Q: What does r2SCAN+rVV10 give for a surface Zn atom (bonded to 3 O, and to O of the adsorbate; 1.8 Å below the adsorbate-free surface's top heavy atom) beside intact adsorbed Mo(CO)6 on bare a-InGaZnO4 (θ = 0.86 nm⁻²) (remark: one small patch, and a learned potential made the glass)?
A: The shortest Zn–O bond is 1.88 Å, the longest Zn–O bond length is 1.95 Å and the r(Zn_surf–O_ads) is 2.25 Å.